Computed values

Y2FeNiGe4 [Amm2], (010) surface, 6.1 Å film / hybrid DFT (HSE06) (remark: doubtful: the cells may differ in a second way, such as a distortion that only some of them made, so their differences needn't come from the stated change) / work function 4.21 eV
AlAg2Ba [P6_3/mmc], (10-10)-oriented surface, 7.9 Å slab / DFT (r2SCAN) / work function 3.15 eV
In3Ag2 [P4/mbm], (100)-oriented surface, 11.2 Å slab / DFT (LDA) (remark: doubtful) / work function 4.38 eV
Hf3Ti3Ge2Si [P-62m], (10-10) surface, 18.1 Å film / hybrid DFT (HSE06) / work function 3.71 eV